With rev-vdW-DF2, we obtain for the elementary step SiHN(C(CH3)(NCH(CH3)2))(CH(CH3)2)* → SiN(C(CH3)(NCH(CH3)2))(CH(CH3)2)* + H* over NiSi2(111) with Si termination a Si-H distance in the transition state (breaking bond) of 1.95 Å, a magnitude of the transition state's imaginary frequency (rigid slab) of 739 cm-1, a net Bader charge on the adsorbate in the transition state of -0.39 e and a zero-point correction to the forward barrier of -0.08 eV.